hexagonal Ir₃Ru (P6₃/mmc) by optB88-vdW -> DOS near E_F (about ±0.2 eV) 1.106 states/eV per atom
monoclinic Ni₃Sb₂Sn₂ (010) surface (Cm), 8.1 Å film by r2SCAN -> DOS near E_F (about ±0.2 eV) 0.521 states/eV per atom
tetragonal AsScSr (100) surface (P4/nmm), 10.6 Å film by r2SCAN+SOC -> DOS near E_F (about ±0.2 eV) 0.756 states/eV per atom
tetragonal CNNbTi (110) surface (I4₁md), 4.6 Å film by r2SCAN -> DOS near E_F (about ±0.2 eV) 0.461 states/eV per atom
SrIn2Bi (Pmmn), (100) surface, 4.9 Å film by vdW-DF2 -> DOS near E_F (about ±0.2 eV) 0.459 states/eV per atom
BaHg2 (Imma) by OFR2 -> DOS near E_F (about ±0.2 eV) 0.719 states/eV per atom
monoclinic Au₂CuSn₄ (001) surface (C2/m), 17.6 Å film by HSE06 -> DOS near E_F (about ±0.2 eV) 0.332 states/eV per atom
hexagonal CoIn (101̄1) surface (P6/mmm), 10.4 Å film by r2SCAN+rVV10 -> DOS near E_F (about ±0.2 eV) 0.415 states/eV per atom, DOS spin polarization near E_F -8.23 %, maximum local spin moment 1.745 Bohr magnetons
tetragonal MoRh₃Zn₂ (101) surface (P4/mmm), 5.4 Å film by r2SCAN+SOC -> DOS near E_F (about ±0.2 eV) 0.609 states/eV per atom
tetragonal Al₅NbRh₄ (110) surface (P4/mmm), 8.3 Å film by HISS -> DOS near E_F (about ±0.2 eV) 0.368 states/eV per atom
hexagonal C₂SbSnZr₄ (112̄0) surface (P6̄m2), 5.1 Å film by PBEsol (remark: doubtful) -> DOS near E_F (about ±0.2 eV) 0.639 states/eV per atom
tetragonal BiRuSc₂ (110) surface (P4/mmm), 9.2 Å film by r2SCAN+SOC (remark: doubtful) -> DOS near E_F (about ±0.2 eV) 0.710 states/eV per atom
tetragonal ordered NbW₀.₂Mo₀.₈ (101) surface (P4/mmm), 6.3 Å film by HSE06 (remark: doubtful) -> DOS near E_F (about ±0.2 eV) 0.661 states/eV per atom
tetragonal Ag₂Cu (P4/nmm) by WC -> DOS near E_F (about ±0.2 eV) 0.284 states/eV per atom
hexagonal AlCo₃Nb₂ (101̄0) surface (P6₃/mmc), 12.6 Å film by HSE06 -> DOS near E_F (about ±0.2 eV) 0.680 states/eV per atom
hexagonal AgSc₆Te₂ (101̄0) surface (P6̄2m), 20.2 Å film by r2SCAN -> DOS near E_F (about ±0.2 eV) 1.117 states/eV per atom
CaY2Au2CuIn3 (Amm2), (110) surface, 3.6 Å film by r2SCAN -> DOS near E_F (about ±0.2 eV) 0.723 states/eV per atom
monoclinic Al₂Cu₄Zr₃ (110) surface (C2/m), 7.6 Å film by PBEsol -> DOS near E_F (about ±0.2 eV) 0.943 states/eV per atom
monoclinic Ag₅AuY₆ (001) surface (P2/m), 15.2 Å film by BEEF-vdW -> DOS near E_F (about ±0.2 eV) 0.882 states/eV per atom
trigonal RhRu₄ (P3̄m1) by WC -> DOS near E_F (about ±0.2 eV) 0.894 states/eV per atom
hexagonal CuSiY (112̄0) surface (P6̄m2), 8.1 Å film by TM -> DOS near E_F (about ±0.2 eV) 0.550 states/eV per atom
hexagonal Ge₂LaMn₆Sn₄ (101̄1) surface (P6/mmm), 12.2 Å film by PBEsol -> DOS near E_F (about ±0.2 eV) 0.630 states/eV per atom, DOS spin polarization near E_F -11.99 %, maximum local spin moment 3.129 Bohr magnetons
orthorhombic SiZnZr₂ (Amm2) by r2SCAN -> DOS near E_F (about ±0.2 eV) 0.560 states/eV per atom, Fermi-surface average of v_F 4.151 10⁵ m/s
tetragonal Fe₅Ni₂PdPt₂ (P4/mmm) by EV93 -> DOS near E_F (about ±0.2 eV) 0.648 states/eV per atom, DOS spin polarization near E_F -53.34 %, maximum local spin moment 2.888 Bohr magnetons